{"formula": "LaRhB", "sg": "C2/m", "xc": "r²SCAN", "formation energy from the elements [eV/atom]": -0.4}
{"formula": "SrNiAg", "sg": "I4/mmm", "xc": "r²SCAN", "formation energy from the elements [eV/atom]": 0.1}
{"formula": "Ag2Nb2S5", "sg": "Pnma", "xc": "r²SCAN", "formation energy from the elements [eV/atom]": -0.9}
{"formula": "Mo4RhB4", "sg": "C2/m, no. 12", "xc": "r²SCAN", "formation energy from the elements [eV/atom]": -0.5}
{"formula": "LiCa6Ni3O12", "sg": "C2, no. 5", "xc": "r²SCAN", "formation energy from the elements [eV/atom]": -2.3}
{"formula": "WFeSi", "sg": "Cmcm, no. 63", "xc": "r²SCAN", "formation energy from the elements [eV/atom]": -0.3}
{"formula": "NaLiCuOF2", "sg": "P-1", "xc": "r²SCAN", "formation energy from the elements [eV/atom]": -2.2}
{"formula": "NiCoO2", "sg": "R-3m", "xc": "r²SCAN", "formation energy from the elements [eV/atom]": -1.1}